First-principles data

Task: estimate the HSE06 + transition-state theory with r2SCAN prefactors result for interstitial H in amorphous In-Ga-Mg oxide (In:Ga:Mg = 1:1:1) (154-atom sample no. 3) (remark: a learned potential made the glass; the activation energy is too high, to judge by measurements on In-Ga-Zn oxides).
Answer: log₁₀ Dq (cm² s⁻¹), q = +1, at 100 °C -21.1, log₁₀ Dq (cm² s⁻¹), q = +1, at 200 °C -16.9, log₁₀ Dq (cm² s⁻¹), q = +1, at 300 °C -14.1 and log₁₀ Dq (cm² s⁻¹), q = +1, at 400 °C -12.2

Task: estimate the HSE06 result for an O vacancy near the interface of monoclinic ZrO2(001) on amorphous SiO2 (1.9 Å into the amorphous SiO2 from interface 2, at a site bonded to 2 Si) (remark: one site in one model; a metastable level; not converged with the cell's size; this method missed its lab check).
Answer: +2/+1 transition energy with respect to the valence-band top of monoclinic ZrO2 4.40 eV, depth of the (+2/+1) transition level below the m-ZrO2 conduction-band edge 0.81 eV, Fermi level above the amorphous SiO2 VBM at which charge states +2 and +1 have equal formation energy 5.02 eV and (+2/+1) charge transition level below the CBM of amorphous SiO2 2.46 eV